Simulation summary

With r2SCAN, we obtain for lead zirconate titanate 50/50 (Pb2ZrTiO6) (Pmm2) ((001) plane strained biaxially by +0.5%) a volume per atom of 13.8 Å^3/atom.